Within vdW-DF2, the (100) surface of Pb4GeTe5 [I4] (15.0 Å film) is found to have an ionization potential of 5.04 eV.